Q: What does DFT (PBEsol) give for Ag2 Hg1 Se4 Si1(100) (I-42m) (5.8 Å film)?
A: The calculated min. direct gap is 1.279 eV.

Task: estimate the HSEsol result for the (010) surface of AuCoS2 (P2/c) (16.6 Å film).
Answer: calculated min. direct gap 0.682 eV

Q: What does HISS give for a film, in (101) orientation, of calcium chloride (CaCl2) (about 14 Å thick)?
A: The calculated min. direct gap is 7.087 eV.

Q: What does HSE06 hybrid DFT give for Al4 In1 Sb5(100) (I-4) (19.7 Å film)?
A: The calculated min. direct gap is 0.924 eV.

Task: estimate the HSE06 hybrid DFT result for Bi2 Cl1 In1 S4(010) (C2/m) (3.9 Å film).
Answer: calculated min. direct gap 3.300 eV

Task: estimate the N12-SX result for Al3 As4 In1(11-20) (P3m1) (4.1 Å film).
Answer: calculated min. direct gap 2.800 eV

Q: What does HSE06 hybrid DFT give for the (11-20) surface of YLuO3 (R3c) (5.7 Å film)?
A: The calculated min. direct gap is 4.856 eV.

Task: estimate the HSE06 hybrid DFT result for Hf1 S6 Zr2 (P-3m1).
Answer: calculated min. direct gap 1.029 eV